K₄AgTeS₂ [No. 5], (102̄)-oriented surface
functional: r2SCAN meta-GGA
specific surface energy: 0.3 J/m²

BeCN₂ [No. 57]
functional: AFQMC on cohesion (with the RPA's size correction)
cohesive energy from auxiliary-field quantum Monte Carlo: 5.74 eV per atom
fraction of the cohesive energy due to electron correlation: 35 %

Sc₂Ge [No. 62]
functional: r2SCAN meta-GGA
theoretical density: 4.31 g/cm³
decomposition energy (negative if stable): 57 meV per atom
cohesive energy: 4.74 eV per atom
total density of states (TDOS) at E_F: 0.44 per eV per atom

CuInXeBr₄ [No. 143]
functional: r2SCAN+rVV10
theoretical density: 4.58 g/cm³
decomposition energy (negative if stable): 21 meV per atom
cohesive energy: 2.50 eV per atom

Ag₁₁Mg₁₁Fe₃AlO₃F₃₉ [No. 143]
functional: HSE06 hybrid DFT
calculated min. direct gap: 3.29 eV

Zn3NiTe5 [P3]
functional: r2SCAN+rVV10
calculated energy band gap: 0.0 eV

MoMnRu₆ [No. 187], (0001)-oriented surface
functional: r2SCAN+rVV10
specific surface energy: 2.9 J/m²

IrMoO₅ [No. 139]
functional: r2SCAN+rVV10
theoretical density: 6.44 g/cm³
decomposition energy (negative if stable): 269 meV per atom
cohesive energy: 5.33 eV per atom
total density of states (TDOS) at E_F: 0.12 per eV per atom

Fe4NiPt2 [I4/mmm], (105) surface
functional: r2SCAN meta-GGA
specific surface energy: 2.1 J/m²

Ca₄P₂Se [No. 9]
functional: r2SCAN meta-GGA
net magnetic moment μ: 0.0 μ_B/atom

Mn₂HfSe₄ [No. 55]
functional: r2SCAN+rVV10
cell volume per atom: 22 A^3/atom

RuPd3P5 [P21/c]
functional: r2SCAN+rVV10
formation energy per atom: -0.4 eV per atom

GaSe [Pbca]
functional: G0W0 with the Wannier-Mott model (from r2SCAN)
lowest direct excitonic transition energy from G₀W₀ and the Bethe–Salpeter equation: 2.45 eV

Nb₆VGe [No. 200], (211)-oriented surface
functional: r2SCAN meta-GGA
specific surface energy: 2.3 J/m²

Th3Ni3Bi4 [I-43d]
functional: r2SCAN with spin-orbit coupling
r²SCAN spin-splitting energy ΔE at the VBM: 22 meV
conduction-band-edge spin splitting calculated with r²SCAN: 5 meV
valley splitting at the valence band maximum (r2SCAN): 22 meV

CoPd₅Se₄ [No. 23]
functional: r2SCAN meta-GGA
calculated energy band gap: 0.0 eV

Mn₃(SCN)₂S₂ [No. 12]
functional: r2SCAN+rVV10
cell volume per atom: 19 A^3/atom

wurtzite BeS [No. 186], (112̄0)-oriented surface
functional: r2SCAN meta-GGA
specific surface energy: 0.6 J/m²

Bi₆WO₁₂ [No. 148]
functional: r2SCAN+rVV10
net magnetic moment μ: 0.0 μ_B/atom

LaF [No. 129]
functional: r2SCAN meta-GGA
formation energy per atom: -2.8 eV per atom

Y₃ScSi₃ [No. 14]
functional: r2SCAN meta-GGA
cell volume per atom: 22 A^3/atom

OsSe₆ [No. 5]
functional: r2SCAN+rVV10
formation energy per atom: -0.1 eV per atom

LuIrO4 [P2/c]
functional: r2SCAN meta-GGA
formation energy per atom: -2.0 eV per atom

La2FeTiPN3 [P4/nmm]
functional: r2SCAN meta-GGA
shear modulus G: 71 GPa
Young's modulus E: 176 GPa

ordered K₀.₅Na₀.₂₅Li₀.₂₅NbO₂ [No. 164]
functional: r2SCAN+rVV10
formation energy per atom: -2.5 eV per atom

MoRh₂Cu [No. 12]
functional: r2SCAN meta-GGA
calculated energy band gap: 0.0 eV

Li2Mg4BeSe6 [I-4], (101) surface
functional: r2SCAN meta-GGA
specific surface energy: 0.3 J/m²

CrHfNSe₂ [No. 11]
functional: r2SCAN+rVV10
theoretical density: 7.74 g/cm³
decomposition energy (negative if stable): 45 meV per atom
cohesive energy: 5.47 eV per atom

AlSb
functional: r2SCAN meta-GGA
calculated energy band gap: 1.5 eV
expt.: band gap 1.6 eV (300 K)

MnHf3N3 [P4/nmm]
functional: r2SCAN meta-GGA
net magnetic moment μ: 0.0 μ_B/atom

Fr₂SbH [No. 62]
functional: r2SCAN+rVV10
calculated energy band gap: 1.1 eV

Al₃Si₄Sb₃ [No. 6]
functional: r2SCAN+rVV10
net magnetic moment μ: 0.0 μ_B/atom